DFT results

## V3W2 (#166)
PBEsol results
volume per atom: 14 Å³ per atom

## RhTi3 (#225)
LAK results
remark: not the ground state; doubtful: the cells may be in different spin or electronic states, so their differences needn't come from the stated change
ΔHf: -0.4 eV per atom

## Mg2CaBN3 (P63/mmc), -0.5% biaxial strain in the (0001) plane
HSE06 results
calculated Eg: 0.9 eV

## Al2Ga2P3Sb (#160), sheared by +2.25% between the [0001] and [1-100] axes
r2SCAN results
lowest optical-branch frequency at the BZ center (negative for an imaginary mode): 51.00 cm⁻¹